Calculated properties

| crystal | space group | case | theory | result | observed |
|---|---|---|---|---|---|
| Ni7Zn2Ga3 | Fmmm | - | r2SCAN | calculated band-gap energy 0.00 eV | - |
| monoclinic La2OC2N4 | C2/c | - | HSE06 | calculated band-gap energy 4.53 eV | - |
| tetragonal Sn3Ti2O10 | P42/mnm | - | r2SCAN | crystal density 5.93 g/cm^3; E_compound − E_competing phases 36 meV per atom; cohesive energy of the solid 5.59 eV atom⁻¹ | - |
| monoclinic NbZrNa3Si3O12 | Cc | - | r2SCAN+rVV10 | atomic volume 12.9 Å³/atom | - |
| cubic Zn2V3N | P4132 | - | r2SCAN | magnetic moment 0.00 μ_B/atom | - |
| hcp Co | P63/mmc | (0001) surface plane | BEEF-vdW, on RPBE's structures | O adsorption energy (BEEF-vdW) -0.16 eV | - |
| tetragonal GaInCu2S4 | I-42m | - | r2SCAN | shear modulus G 32 GPa; E-modulus 86 GPa | - |
| cubic InPd6Mg | Fm-3m | - | r2SCAN | compression modulus 153 GPa | - |
| L12 Pt3Cu | Pm-3m | - | r2SCAN+rVV10 | E_f -0.13 eV atom⁻¹ | - |
| BaSeO3 | P21/m | - | HSE06 | E_f -1.94 eV atom⁻¹ | formation enthalpy -1040.6 kJ/mol (single crystal, 298 K) |
| tetragonal BeTl2SiTe4 | I-42m | - | r2SCAN | E_f -0.31 eV atom⁻¹ | - |
| monoclinic Al2La2Ge3 | C2/m | - | r2SCAN+rVV10 | E_f -0.69 eV atom⁻¹ | - |